With r²SCAN, we obtain for Ti-doped monoclinic HfO₂ (P21/c) with 6.25% of cation sites substituted (on a (001) polar-phase template at -2% epitaxial strain, in its own energetically favored orientation, one Hf₃₀Ti₂O₆₄ quasirandom configuration) (remark: not checked against measurements) a shortest pseudocubic lattice parameter of 4.911 Å, an intermediate pseudocubic lattice parameter of 5.137 Å and a maximum pseudocubic lattice parameter of 5.345 Å. Calculations on Dy-doped monoclinic HfO₂ (P21/c) with Dy on 12.5% of cation sites and charge-compensating vacancies on 3.12% of O sites (stress-free, Hf₂₈Dy₄O₆₂ SQS supercell, one configuration) with HSE06 (remark: not checked against measurements) yield a shortest pseudocubic lattice parameter of 5.175 Å, an intermediate pseudocubic lattice parameter of 5.204 Å and a maximum pseudocubic lattice parameter of 5.331 Å. Calculations on Er-doped monoclinic Hf₀.₅Zr₀.₅O₂ (P21/c) with Er on 6.25% of cation sites and charge-compensating vacancies on 1.56% of O sites (on a (001) polar-phase template at -2% epitaxial strain, in its own energetically favored orientation, one Hf₁₅Zr₁₅Er₂O₆₃ quasirandom configuration) with LDA (remark: not checked against measurements) yield a shortest pseudocubic lattice parameter of 4.911 Å, an intermediate pseudocubic lattice parameter of 5.102 Å and a maximum pseudocubic lattice parameter of 5.336 Å. Calculations on Ba-doped orthorhombic Pbcn HfO₂ with 3.12% of cation sites doped and charge-compensating O vacancies on 1.56% of O sites (stress-free, Hf₃₁BaO₆₃ SQS supercell, one configuration) with PBEsol (remark: not checked against measurements) yield a shortest pseudocubic lattice parameter of 4.927 Å, an intermediate pseudocubic lattice parameter of 5.215 Å and a maximum pseudocubic lattice parameter of 5.700 Å. Calculations on Ge-substituted Pbca Hf₀.₅Zr₀.₅O₂ (antipolar orthorhombic), Ge/(all cations) = 6.25% (on a (001) polar-phase template at -1% epitaxial strain, in its own energetically favored orientation, one Hf₁₅Zr₁₅Ge₂O₆₄ quasirandom configuration) with r²SCAN+rVV10 (remark: not checked against measurements) yield a shortest pseudocubic lattice parameter of 4.968 Å, an intermediate pseudocubic lattice parameter of 5.059 Å and a maximum pseudocubic lattice parameter of 5.225 Å. With LDA, we obtain for the P42/nmc tetragonal modification of ZrO₂ (at its own relaxed lattice constants) a shortest pseudocubic lattice parameter of 5.031 Å, an intermediate pseudocubic lattice parameter of 5.031 Å and a maximum pseudocubic lattice parameter of 5.112 Å. With r²SCAN, we obtain for tetragonal P42/nmc ZrO₂ with Ge substituting 6.25% of the cations (on a (111) polar-phase template at +3% epitaxial strain, in its own energetically favored orientation, one Zr₃₀Ge₂O₆₄ quasirandom configuration) (remark: not checked against measurements; the tetragonal cell is distorted, and is tetragonal only on average) a shortest pseudocubic lattice parameter of 5.117 Å, an intermediate pseudocubic lattice parameter of 5.158 Å and a maximum pseudocubic lattice parameter of 5.290 Å. With PBEsol, we obtain for antipolar orthorhombic (Pbca) ZrO2 with Sm on 6.25% of the cation sites and compensating vacancies on 1.56% of the O sites (stress-free, one quasi-random Zr30Sm2O63 cell) (remark: not checked against measurements) a shortest pseudocubic lattice parameter of 5.045 Å, an intermediate pseudocubic lattice parameter of 5.106 Å and a maximum pseudocubic lattice parameter of 5.266 Å. With HSE06, we obtain for m-HfO₂ (space group P21/c) with substitutional La at 6.25% and Si at 3.12% of cation sites plus charge-compensating vacancies at 1.56% of O sites (stress-free, Hf₂₉La₂SiO₆₃ SQS supercell, one configuration) (remark: not checked against measurements) a shortest pseudocubic lattice parameter of 5.180 Å, an intermediate pseudocubic lattice parameter of 5.194 Å and a maximum pseudocubic lattice parameter of 5.352 Å. With PBEsol, we obtain for Ca-doped monoclinic Hf₀.₅Zr₀.₅O₂ (P21/c) with Ca on 3.12% of cation sites and charge-compensating vacancies on 1.56% of O sites (on a (001) polar-phase template at +1% epitaxial strain, in its own energetically favored orientation, one Zr₁₆Hf₁₅CaO₆₃ quasirandom configuration) (remark: not checked against measurements) a shortest pseudocubic lattice parameter of 5.089 Å, an intermediate pseudocubic lattice parameter of 5.251 Å and a maximum pseudocubic lattice parameter of 5.297 Å. Calculations on tetragonal (P42/nmc) ZrO2 with Ge on 6.25% of the cation sites (stress-free, one quasi-random Zr30Ge2O64 cell) with HSE06 (remark: not checked against measurements) yield a shortest pseudocubic lattice parameter of 5.066 Å, an intermediate pseudocubic lattice parameter of 5.066 Å and a maximum pseudocubic lattice parameter of 5.211 Å. Calculations on (Y,Nb)-codoped HfO₂ in the non-polar Pbcn phase, with Y on 6.25% and Nb on 6.25% of cation sites (stress-free, Hf₂₈Y₂Nb₂O₆₄ SQS supercell, one configuration) with r²SCAN (remark: not checked against measurements) yield a shortest pseudocubic lattice parameter of 4.922 Å, an intermediate pseudocubic lattice parameter of 5.228 Å and a maximum pseudocubic lattice parameter of 5.747 Å. Calculations on non-polar orthorhombic Hf₀.₅Zr₀.₅O₂ (space group Pbcn) doped with 12.5 cat.% Ti (stress-free, Hf₁₄Zr₁₄Ti₄O₆₄ SQS supercell, one configuration) with r²SCAN (remark: not checked against measurements) yield a shortest pseudocubic lattice parameter of 4.903 Å, an intermediate pseudocubic lattice parameter of 5.182 Å and a maximum pseudocubic lattice parameter of 5.691 Å. With r²SCAN+rVV10, we obtain for tetragonal P42/nmc HfO₂ with N occupying 9.38% of anion sites and compensating V_O on 4.69% of O sites (Hf₃₂O₅₅N₆ supercell, cell shape and volume relaxed to zero stress) (remark: not checked against measurements) a shortest pseudocubic lattice parameter of 5.049 Å, an intermediate pseudocubic lattice parameter of 5.063 Å and a maximum pseudocubic lattice parameter of 5.115 Å. With HSE06, we obtain for Ga/V co-doped tetragonal ZrO₂ (P42/nmc) with 6.25% Ga and 6.25% V on the cation sites (stress-free, Zr₂₈Ga₂V₂O₆₄ SQS supercell, one configuration) (remark: not checked against measurements; the tetragonal cell is distorted, and is tetragonal only on average) a shortest pseudocubic lattice parameter of 5.067 Å, an intermediate pseudocubic lattice parameter of 5.084 Å and a maximum pseudocubic lattice parameter of 5.224 Å. Calculations on monoclinic (P21/c) Hf0.5Zr0.5O2 with Al on 6.25% of the cation sites, Ga on 6.25% of the cation sites and compensating vacancies on 3.12% of the O sites (stress-free, one quasi-random Hf14Zr14Al2Ga2O62 cell) with LDA (remark: not checked against measurements) yield a shortest pseudocubic lattice parameter of 5.042 Å, an intermediate pseudocubic lattice parameter of 5.103 Å and a maximum pseudocubic lattice parameter of 5.227 Å. With r²SCAN+rVV10, we obtain for polar orthorhombic (Pca21) ZrO2 with Al on 6.25% of the cation sites and compensating vacancies on 1.56% of the O sites (clamped to the polar phase's (001) plane at +2% biaxial strain, in its own lowest orientation, one quasi-random Zr30Al2O63 cell) (remark: not checked against measurements) a shortest pseudocubic lattice parameter of 4.985 Å, an intermediate pseudocubic lattice parameter of 5.145 Å and a maximum pseudocubic lattice parameter of 5.362 Å. Calculations on co-substituted orthorhombic Hf₀.₅Zr₀.₅O₂ (space group Pbcn, No. 60) with 6.25% Y occupancy of the cation sites and 3.12% F occupancy of the anion sites (stress-free, Hf₁₅Zr₁₅Y₂O₆₂F₂ SQS supercell, one configuration) with PBEsol (remark: not checked against measurements) yield a shortest pseudocubic lattice parameter of 4.981 Å, an intermediate pseudocubic lattice parameter of 5.208 Å and a maximum pseudocubic lattice parameter of 5.686 Å. Calculations on Te-doped monoclinic HfO₂ (P21/c) with 12.5% of cation sites substituted (stress-free, Hf₂₈Te₄O₆₄ SQS supercell, one configuration) with LDA (remark: not checked against measurements) yield a shortest pseudocubic lattice parameter of 5.097 Å, an intermediate pseudocubic lattice parameter of 5.140 Å and a maximum pseudocubic lattice parameter of 5.292 Å. With LDA, we obtain for tetragonal (P42/nmc) HfO2 with uncompensated vacancies on 3.12% of the O sites (clamped to the polar phase's (001) plane at 0% biaxial strain, in its own lowest orientation, Hf32O62 cell) (remark: not checked against measurements) a shortest pseudocubic lattice parameter of 4.974 Å, an intermediate pseudocubic lattice parameter of 4.988 Å and a maximum pseudocubic lattice parameter of 5.182 Å. With HSE06, we obtain for Bi-doped monoclinic ZrO₂ (P21/c) with Bi on 18.8% of cation sites and charge-compensating vacancies on 4.69% of O sites (stress-free, Zr₂₆Bi₆O₆₁ SQS supercell, one configuration) (remark: not checked against measurements) a shortest pseudocubic lattice parameter of 5.242 Å, an intermediate pseudocubic lattice parameter of 5.267 Å and a maximum pseudocubic lattice parameter of 5.389 Å. With HSE06, we obtain for (Gd,Ti):HfO₂, tetragonal P42/nmc, 6.25% Gd plus 3.12% Ti cation-site substitution with compensating vacancies on 1.56% of O sites (stress-free, Hf₂₉Gd₂TiO₆₃ SQS supercell, one configuration) (remark: not checked against measurements; the tetragonal cell is distorted, and is tetragonal only on average) a shortest pseudocubic lattice parameter of 5.089 Å, an intermediate pseudocubic lattice parameter of 5.093 Å and a maximum pseudocubic lattice parameter of 5.180 Å. With r²SCAN+rVV10, we obtain for tetragonal (P42/nmc) Hf0.5Zr0.5O2 with S on 3.12% of the anion sites (stress-free, Hf₁₆Zr₁₆O₆₂S₂ SQS supercell, one configuration) (remark: not checked against measurements; the tetragonal cell is distorted, and is tetragonal only on average) a shortest pseudocubic lattice parameter of 5.107 Å, an intermediate pseudocubic lattice parameter of 5.126 Å and a maximum pseudocubic lattice parameter of 5.250 Å. With PBEsol, we obtain for (Gd,Ce):HfO₂, tetragonal P42/nmc, 6.25% Gd plus 3.12% Ce cation-site substitution with compensating vacancies on 1.56% of O sites (stress-free, Hf₂₉Gd₂CeO₆₃ SQS supercell, one configuration) (remark: not checked against measurements) a shortest pseudocubic lattice parameter of 5.088 Å, an intermediate pseudocubic lattice parameter of 5.105 Å and a maximum pseudocubic lattice parameter of 5.157 Å. With LDA, we obtain for monoclinic (P21/c) Hf0.5Zr0.5O2 (clamped to the polar phase's (111) plane at +3% biaxial strain, in its own lowest orientation, one quasi-random Hf16Zr16O64 cell) (remark: not checked against measurements) a shortest pseudocubic lattice parameter of 4.926 Å, an intermediate pseudocubic lattice parameter of 5.085 Å and a maximum pseudocubic lattice parameter of 5.303 Å. Calculations on tetragonal P42/nmc HfO₂ with Fe substituting 18.8% of the cation sites and charge-compensating vacancies on 4.69% of the O sites (stress-free, Hf₂₆Fe₆O₆₁ SQS supercell, one configuration) with LDA (remark: not checked against measurements; the tetragonal cell is distorted, and is tetragonal only on average) yield a shortest pseudocubic lattice parameter of 4.983 Å, an intermediate pseudocubic lattice parameter of 5.011 Å and a maximum pseudocubic lattice parameter of 5.065 Å. With LDA, we obtain for (Y, Nb) co-doped monoclinic ZrO₂ (P21/c) with 3.12% Y and 3.12% Nb on the cation sites (stress-free, Zr₃₀YNbO₆₄ SQS supercell, one configuration) (remark: not checked against measurements) a shortest pseudocubic lattice parameter of 5.088 Å, an intermediate pseudocubic lattice parameter of 5.185 Å and a maximum pseudocubic lattice parameter of 5.238 Å. With r²SCAN+rVV10, we obtain for antipolar o-Hf₀.₅Zr₀.₅O₂ (Pbca) with 3.12% Be cation substitution compensated by 1.56% vacancies on the O sublattice (stress-free, Zr₁₆Hf₁₅BeO₆₃ SQS supercell, one configuration) (remark: not checked against measurements) a shortest pseudocubic lattice parameter of 5.000 Å, an intermediate pseudocubic lattice parameter of 5.077 Å and a maximum pseudocubic lattice parameter of 5.247 Å. With LDA, we obtain for Ti-doped monoclinic HfO₂ (P21/c) with 25% of cation sites substituted (stress-free, Hf₂₄Ti₈O₆₄ SQS supercell, one configuration) (remark: not checked against measurements) a shortest pseudocubic lattice parameter of 4.971 Å, an intermediate pseudocubic lattice parameter of 5.072 Å and a maximum pseudocubic lattice parameter of 5.163 Å. With r²SCAN+rVV10, we obtain for Sc-doped antipolar o-Hf₀.₅Zr₀.₅O₂ (Pbca), Sc on 6.25% of cation sites, 1.56% compensating and 3.12% uncompensated V_O as fractions of O sites (stress-free, Hf₁₅Zr₁₅Sc₂O₆₁ SQS supercell, one configuration) (remark: not checked against measurements) a shortest pseudocubic lattice parameter of 5.019 Å, an intermediate pseudocubic lattice parameter of 5.052 Å and a maximum pseudocubic lattice parameter of 5.230 Å. Calculations on monoclinic (P21/c) ZrO2 with Gd on 12.5% of the cation sites and Nb on 12.5% of the cation sites (stress-free, one quasi-random Zr24Gd4Nb4O64 cell) with r²SCAN (remark: not checked against measurements) yield a shortest pseudocubic lattice parameter of 5.172 Å, an intermediate pseudocubic lattice parameter of 5.255 Å and a maximum pseudocubic lattice parameter of 5.351 Å. Calculations on Ba-doped monoclinic Hf₀.₅Zr₀.₅O₂ (P21/c) with Ba on 3.12% of cation sites and charge-compensating vacancies on 1.56% of O sites (on a (001) polar-phase template at -3% epitaxial strain, in its own energetically favored orientation, one Zr₁₆Hf₁₅BaO₆₃ quasirandom configuration) with r²SCAN+rVV10 (remark: not checked against measurements) yield a shortest pseudocubic lattice parameter of 4.891 Å, an intermediate pseudocubic lattice parameter of 5.114 Å and a maximum pseudocubic lattice parameter of 5.398 Å.